First-principles data

Within rSCAN, MoAlB₄ (P6/mmm) is found to have a density of states within about 0.2 eV of the Fermi level of 0.369 states/eV per atom.

Within rVV10, Ag₅Sn (R32) (+1.2% biaxial strain in the (10-10) plane) is found to have a density of states within about 0.2 eV of the Fermi level of 0.273 states/eV per atom.

Within vdW-DF-cx, MoCu (Amm2) is found to have a density of states within about 0.2 eV of the Fermi level of 0.633 states/eV per atom.

Within vdW-DF2, MgCuAl (Imma) is found to have a density of states within about 0.2 eV of the Fermi level of 0.275 states/eV per atom, a shear modulus (Hill average) of 35.52 GPa, a Young's modulus (Hill average) of 91.05 GPa, a Poisson's ratio (Hill average) of 0.282, a longitudinal speed of sound in a polycrystal of 5.525 km/s and a transverse speed of sound in a polycrystal of 3.046 km/s.